Computed values

r2SCAN gives NiCoTe2 (space group P-3m1) (non-spin-polarized) a bulk elastic modulus of 112 GPa.
r2SCAN gives CaZnSn (space group P-6m2) a bulk elastic modulus of 46 GPa.
PBE predicts that C15 ScAl2 (space group Fd-3m) has a bulk elastic modulus of 88 GPa.
r2SCAN gives Sc2Bi (space group P63/mmc) (non-spin-polarized) a bulk elastic modulus of 67 GPa.